Computed values

Calculations on WCoP (Pnma, #62) (crystal structure from r2SCAN, cell edges b, a, c in order of increasing length) with r2SCAN+SOC + Boltzmann transport with a constant mean free path (remark: not checked against measurements) yield a transverse orbital magnetoresistance Δρ/ρ (averaged over three axes, with field times mean free path at 100 T nm) of 1.7 %, a transverse orbital magnetoresistance Δρ/ρ (averaged over three axes, with field times mean free path at 1000 T nm) of 49 %, a longitudinal orbital magnetoresistance Δρ/ρ (averaged over three axes, with field times mean free path at 100 T nm) of 0.50 % and a longitudinal orbital magnetoresistance Δρ/ρ (averaged over three axes, with field times mean free path at 1000 T nm) of 10 %.